{"compound": "monoclinic CsYMo2O8", "space_group": "P2/c", "method": "r2SCAN", "formation enthalpy [eV/atom]": -2.65}
{"compound": "LiCa4B3N6", "space_group": "Im-3m", "system": "(110) surface", "method": "r2SCAN", "surface energy per unit area [J/m2]": 1.37}